Calculated properties

1. Ni3Al7 [Im-3m]: MACE-MPA-0 (machine-learned potential) compression modulus 118 GPa
2. Cd3HgZn2S6 [Cm]: Stillinger-Weber (force field) compression modulus 68 GPa
3. MgS [F-43m]: DFT-LDA compression modulus 58 GPa [observed: MgS (Fm-3m): bulk modulus 78.9 GPa]
4. Co [Fm-3m]: DFT-LDA compression modulus 261 GPa [observed: bulk modulus 187 GPa (fcc)]
5. Al5PAs2Sb2 [Imm2]: SevenNet-l3i5 (machine-learned potential) compression modulus 61 GPa
6. HfTaC2 [P4/mmm], in the VTaC2 lattice: SevenNet-l3i5 (machine-learned potential) compression modulus 464 GPa
7. NbCrN2 [P-6m2]: MACE-MPA-0 (machine-learned potential) compression modulus 274 GPa
8. TiN, in the ZrN lattice: GGA-PBE compression modulus 88 GPa [observed: unstrained TiN (cubic, Fm-3m): bulk modulus 325 GPa]
9. Sn2GeSi [Pmm2]: GGA-PBE compression modulus 50 GPa
10. SiGe [P3m1]: GGA-PBEsol compression modulus 82 GPa
11. WRu3 [Pmmm]: DFT-LDA compression modulus 362 GPa
12. Ga4AlN5 [R3m]: GFN1-xTB (tight binding) compression modulus 98 GPa